DFT results

We ran HSE06 on r²SCAN geometries on a Ga atom (bonded to 4 O; 2.33 Å from the defect) at interstitial H (charge -1; as a hydroxyl; nearest metals Ga at 2.3 Å, Zn at 2.6 Å, Ga at 2.7 Å, Ga at 3.0 Å and In at 3.6 Å) in amorphous InGaZnO4 of low density (5.24 g/cm³) (remark: such values missed their lab check; a learned potential made the glass; metals trap two of the electrons, and in HSE06 such forms are almost never as stable as charge +1) and found that its quadrupole coupling C_Q of ⁷¹Ga is 15.8 MHz.